* Y2RuIr3Ga4 (P-4m2), neutral Ir-on-Ga antisite (site 1 of 3), 30-atom cell, from the pure elements: HSE06 (remark: doubtful: it includes the strain energy of another functional's geometry) defect formation enthalpy ΔHf 1.94 eV
* monoclinic ordered Ga0.75Al0.25As (P2_1, monoclinic), neutral antisite gallium on the arsenic sublattice (site 4 of 4), 64-atom supercell, referenced to the pure elements: PET-OMat-S (machine-learned potential) defect formation enthalpy ΔHf 1.25 eV